1. dissociation of adsorbed H₂O into adsorbed OH and H on C₆H₆-precovered Mo(321) (1.2 C₆H₆ per nm²), periodic surface cell of 1.67 square nanometres: harmonic transition-state theory on RPBE//rev-vdW-DF2 (remark: any barrier to entering the layer is left out) log10 of the reactive uptake coefficient at 300 °C, excluding site blocking by the layer -2.8